DFT results

ωB97X-D3(BJ) gives gaseous HOCl⁻ (doublet, in loosely held pieces, anion of: hypochlorous acid) a Hirshfeld charge on the O atom of -0.29 e, a Hirshfeld charge on the H atom of 0.08 e, a Hirshfeld charge on the Cl atom of -0.79 e, a Hirshfeld spin population on the O atom of 0.96, a Hirshfeld spin population on the H atom of 0.04 and a Hirshfeld spin population on the Cl atom of 0.00.
ωB97X-D3(BJ) predicts that gaseous Hacnac⁺ (doublet, cation of: 4-methylamino-3-penten-2-one) has a Hirshfeld charge on the O atom of -0.18 e, a lowest Hirshfeld spin population on one CH3 group of 0.00, a highest Hirshfeld spin population on one CH3 group of 0.04, a Hirshfeld spin population on each C atom that bears no H of 0.01, a Hirshfeld spin population on the NH group of 0.24 and a Hirshfeld spin population on the CH group of 0.56.
ωB97X-D3(BJ) predicts that gaseous OBr2⁺ (doublet, cation of: oxygen dibromide) has a Hirshfeld charge on the O atom of 0.01 e, a Hirshfeld charge on each Br atom of 0.49 e, a Hirshfeld spin population on the O atom of 0.40 and a Hirshfeld spin population on each Br atom of 0.30.
ωB97X-D3(BJ) predicts that gaseous HOF (name: hypofluorous acid) has a Hirshfeld charge on the O atom of -0.12 e, a Hirshfeld charge on the H atom of 0.20 e and a Hirshfeld charge on the F atom of -0.07 e.